Au at the Σ7 (321)[-111] symmetric tilt grain boundary in bcc Mo, substituting for Mo 0.8 Å from the boundary plane, one solute atom per 0.93 nm² by r2SCAN (remark: this method missed its lab check) -> segregation energy from a substitutional site in bulk Mo (negative if bound) -0.96 eV